Calculated properties

At the DFT (PBEsol) level, the neutral O vacancy (VO) in Mg2HfO4 (I41/amd, no. 141) (28-atom cell, μi = μi(pure element)) (remark: doubtful: two programs disagree under PBEsol) shows a defect formation enthalpy ΔHf of 6.7 eV.